Formula	Symmetry	Case	Functional	Result	measured
Li4UO5	#87	-	DFT-HSE06	unit-cell parameter a 6.680 Å; lattice parameter c 4.443 Å; density ρ 5.791 g/cm3; mean nearest-neighbour distance 2.017 Å; minimum interatomic distance 1.994 Å	a = 6.721, c = 4.451 Å (tetragonal)
PtPdV6SiGe3	Pm	-	PET-OMat-S (machine-learned potential)	modulus of rigidity (Hill average) 55.38 GPa; modulus of elasticity (Hill average) 149.5 GPa; largest normal-mode wavenumber at the simulation cell's Brillouin-zone center 375.6 cm⁻¹; formation energy referenced to the Pm phases of PtPdV6Si4 and PtPdV6Ge4 -1.502 meV per atom; ν_VRH 0.350; polycrystalline longitudinal sound velocity 5.368 km/s	-
ScNi2Ga (1 1 0)	#225	10.5 Å film	r2SCAN+rVV10	specific surface energy 1.75 J/m^2	-
TeO3 (tellurium(VI) oxide)	#12	2D form, 3 layers	r2SCAN+D3(BJ)	reciprocal of the direction-averaged inverse hole effective mass 5.491 mₑ	-
CaSbO4 (1 1 0)	#2	11.4 Å film	DFT-HSE06	mean nearest-neighbour distance 1.897 Å; distance between the top and bottom atomic planes of the slab 9.889 Å; minimum interatomic distance 1.418 Å	-
Zr4Ag (1 0 1)	#87	3.6 Å film	DFT-PBEsol	specific surface energy 1.89 J/m^2	-
La6RhSn2 (10-10)	#189	7.3 Å film	DFT-PBEsol	electronic density of states near the Fermi level (within about 0.2 eV) 1.184 states/eV per atom	-
ScZr3N	Pm-3m	-	r2SCAN+rVV10+SOC	electronic density of states near the Fermi level (within about 0.4 eV) 0.863 states/eV per atom	-
o-silicon diphosphide	#62	2D form, 1 layer	rVV10	electron affinity χ 4.27 eV	-
ZrNi2Si2	#139	niobium replacing zirconium, 1 in 5	DFT-r2SCAN	unit-cell parameter a 3.711 Å; lattice parameter c 9.724 Å; average of the 16 shortest interatomic distances from the doping site 2.955 Å; ΔV_atom/V_atom -1.235 %	-
Sc9Al3O2	#164	tin replacing aluminum (site 1 of 2), 1 in 6	DFT-HSE06	electronic density of states near the Fermi level (within about 0.4 eV) 0.735 states/eV per atom	-
CrPS4	C2/m	sheet, 1 layer	rev-vdW-DF2	ionisation energy 5.86 eV	-